DFT results

a C2/m Ta₂Te₃(20-1)/4H SiC(11-20) stack was studied in r²SCAN+rVV10 (remark: this method failed a lab check: work of separation), where its interfacial work of separation equals 0.36 J/m2.

the Au(111)/B₂O₃(01−11) interface was studied in r²SCAN+rVV10 (remark: this method failed a lab check: a work of adhesion's change between two substrates), where its interfacial work of separation equals 0.34 J/m2, its work of adhesion (capped at twice the metal surface energy) equals 0.34 J/m2 and its Young–Dupré contact angle equals 136 degrees.

InAs₁₋ₓPₓ (x = 0.4375)/Al₀.₆₈₇₅Ga₀.₃₁₂₅As₀.₃₇₅Sb₀.₆₂₅ on GaSb(001) was studied in HSE06 + spin-orbit coupling, where its ΔE_c (Al₀.₆₈₇₅Ga₀.₃₁₂₅As₀.₃₇₅Sb₀.₆₂₅ relative to InAs₀.₅₆₂₅P₀.₄₃₇₅) equals 0.959 eV, its ΔE_v (InAs₀.₅₆₂₅P₀.₄₃₇₅ relative to Al₀.₆₈₇₅Ga₀.₃₁₂₅As₀.₃₇₅Sb₀.₆₂₅) equals -0.320 eV, its calculated band gap E_g of InAs₀.₅₆₂₅P₀.₄₃₇₅ equals 0.565 eV and its calculated band gap E_g of Al₀.₆₈₇₅Ga₀.₃₁₂₅As₀.₃₇₅Sb₀.₆₂₅ equals 1.203 eV.

Within r²SCAN+rVV10, a C2/c Y₂SiO₅(20-1)/Im-3m Ta(110) stack (remark: this method missed its lab check) is found to have a film-normal component of the film material's bulk static dielectric tensor of 10.8 and a bulk high-frequency dielectric constant of the film material along the film normal of 3.33.

a P-3m1 ZrS₂(0001)/Cmm2 V₂MoO₈(010) junction was studied in r²SCAN+rVV10 with HSE06 band edges, where its ΔE_v (ZrS₂ relative to V₂MoO₈) equals 1.16 eV and its ΔE_c (ZrS₂ relative to V₂MoO₈) equals 0.88 eV.

Within r²SCAN with HSE06 band edges, the Ru₃Bi–a-HfO₂ interface (remark: a learned potential made the glass; doubtful) is found to have a φ_Bp of 3.577 eV.

a Pa-3 FeS₂(100)/Pnnm FeP₂(101) junction was studied in r²SCAN+rVV10 with HSE06 band edges, where its ΔE_v (FeS₂ relative to FeP₂) equals -0.99 eV and its ΔE_c (FeS₂ relative to FeP₂) equals -0.37 eV.

Within r²SCAN, the TiPt₈/AlGaN₂(0001) interface is found to have a γ_int of 0.70 J/m2.

In₀.₈₇₅Ga₀.₁₂₅As₀.₃₇₅Sb₀.₆₂₅/InₓAl₁₋ₓSb (x = 0.3125) on In₀.₆₈₇₅Al₀.₃₁₂₅Sb(001) was studied in HSE06 + spin-orbit coupling (remark: a layer has next to no gap), where its ΔE_c (In₀.₃₁₂₅Al₀.₆₈₇₅Sb relative to In₀.₈₇₅Ga₀.₁₂₅As₀.₃₇₅Sb₀.₆₂₅) equals 1.106 eV, its ΔE_v (In₀.₈₇₅Ga₀.₁₂₅As₀.₃₇₅Sb₀.₆₂₅ relative to In₀.₃₁₂₅Al₀.₆₈₇₅Sb) equals 0.120 eV, its calculated band gap E_g of In₀.₈₇₅Ga₀.₁₂₅As₀.₃₇₅Sb₀.₆₂₅ equals -0.137 eV and its calculated band gap E_g of In₀.₃₁₂₅Al₀.₆₈₇₅Sb equals 1.089 eV.

Within r²SCAN+rVV10 with HSE06 band edges, Pm-3m TmMg(110) on P2/c LuTaO4(010) (remark: this method failed a lab check: a barrier's change between two metals on one substrate; 4f levels left out) is found to have a φ_Bn of 0.65 eV and a φ_Bp of 5.06 eV.

Within r²SCAN+rVV10, an I4/mmm Pa(110)/P6₃/mmc LiO(0001) stack is found to have a minimum distance across the interface d_min of 2.15 Å and an interface dipole of 0.47 eV.

Within r²SCAN+rVV10, R-3m YOF(0001) on P41212 TeO2(110) is found to have an interfacial work of separation of 0.43 J/m2, a minimum distance across the interface d_min of 2.29 Å and an interface dipole of 0.79 eV.

crystalline NbAlN2 on amorphous Al2O3 with 2 O/nm² between them was studied in r²SCAN (remark: a learned potential made the glass), where its Φ_m of the separated electrode equals 4.553 eV and its rigid work of separation equals 3.537 J/m2.

a Fm-3m RbBr(110)/I4/mmm Dy₂O₂Te(103) stack was studied in r²SCAN+rVV10, where its interfacial work of separation equals 0.38 J/m2, its minimum distance across the interface d_min equals 2.82 Å and its interface dipole equals -0.89 eV.

Within r²SCAN+rVV10 with HSE06 band edges, a P-3m1 Ba₅Ta₄O₁₅(0001)/P-3m1 BaMg₂Bi₂(0001) junction is found to have a ΔE_v (Ba₅Ta₄O₁₅ relative to BaMg₂Bi₂) of -4.20 eV and a ΔE_c (Ba₅Ta₄O₁₅ relative to BaMg₂Bi₂) of -0.42 eV.

Within r²SCAN with HSE06 band edges, crystalline NbZr on amorphous ZrO2 with 7 O/nm² between them (remark: a learned potential made the glass; doubtful) is found to have a φ_Bp of 4.131 eV.

an I-42d AgAlTe₂(103)/I-42d CuInTe₂(103) stack, coincidence cell 2 was studied in r²SCAN+rVV10, where its interfacial work of separation equals 1.25 J/m2, its closest atomic contact across the interface equals 2.58 Å and its interface dipole equals 0.42 eV.

P6/mmm MgB2(10-11) on Ia-3 Y2O3(110) was studied in r²SCAN+rVV10 with HSE06 band edges (remark: this method failed a lab check: a barrier's change between two metals on one substrate), where its φ_Bn equals 1.15 eV and its φ_Bp equals 4.52 eV.

the Pt₃Sn/AlGaN₂(10-10) interface was studied in r²SCAN with HSE06 band edges (remark: this method failed its lab check), where its φ_Bn equals 2.36 eV and its φ_Bp equals 1.82 eV.

Within a dielectric-dependent hybrid + spin-orbit coupling, AgTaO3/LaAl0.75Sc0.25O3 on SrTiO3(001) (remark: this method failed a lab check: barrier for electrons) is found to have a ΔE_c (LaAl₀.₇₅Sc₀.₂₅O₃ relative to AgTaO₃) of 2.245 eV.

I-42d CdSiAs2(110) on Fd-3m Ge(110) was studied in r²SCAN+rVV10 (remark: not checked against measurements), where its ΔE_v (CdSiAs₂ relative to Ge) equals -0.76 eV and its ΔE_c (CdSiAs₂ relative to Ge) equals -0.01 eV.

Within r²SCAN, the Cd/AlP(110) interface is found to have a γ_int of 0.91 J/m2.

Within r²SCAN, the W₃Hf–a-HfSiO₄ interface (remark: a learned potential made the glass; this method failed a lab check: effective work function on HfO₂) is found to have an effective work function of 3.970 eV.

the ErAs/ZnS(001) interface was studied in r²SCAN, where its γ_int equals -0.67 J/m2.

the ZrIr₂/ZnO(10-10) interface was studied in r²SCAN, where its γ_int equals -0.17 J/m2.

a-SiO₂/largely crystalline HfO₂ with a layer of (V,Ta)O_x, V:Ta = 75:25 was studied in r²SCAN (remark: a learned potential made the glass), where its ΔVt equals -0.383 V, its added thickness equals 3.594 Å and its relative energy per cation (crystalline oxide = 0) equals -0.123 eV.

Within HSE06 + spin-orbit coupling, ZnSe₁₋ₓTeₓ (x = 0.6875)/InₓGa₁₋ₓP (x = 0.9375) on InP(110) (remark: this method failed a lab check: barrier for electrons) is found to have a ΔE_c (In₀.₉₃₇₅Ga₀.₀₆₂₅P relative to ZnSe₀.₃₁₂₅Te₀.₆₈₇₅) of -0.765 eV.

the RuAl(110)/layered boron nitride-type BN(0001) interface was studied in r²SCAN+rVV10, where its interfacial distance equals 2.26 Å.

Within r²SCAN with HSE06 band edges, the LaH₂/3C-SiC(110) interface (remark: this method failed its lab check) is found to have a φ_Bn of 0.04 eV and a φ_Bp of 2.18 eV.

the Sb(0001)/TiO2-ended BaTiO₃(001) interface was studied in r²SCAN+rVV10 (remark: this method failed a lab check: a work of adhesion's change between two substrates), where its interfacial work of separation equals 0.53 J/m2 and its work of adhesion (capped at twice the metal surface energy) equals 0.53 J/m2.

Within r²SCAN with HSE06 band edges, the ReSi/Si(110) interface, with Ge segregation (remark: this method failed its lab check) is found to have a φ_Bn of 0.56 eV and a φ_Bp of 0.56 eV.

the Cu₃Au(111)/Ta₂C(01−11) interface was studied in r²SCAN+rVV10, where its interfacial work of separation equals 3.14 J/m2, its work of adhesion (capped at twice the metal surface energy) equals 3.14 J/m2, its Young–Dupré contact angle equals 22 degrees and its interfacial distance equals 2.03 Å.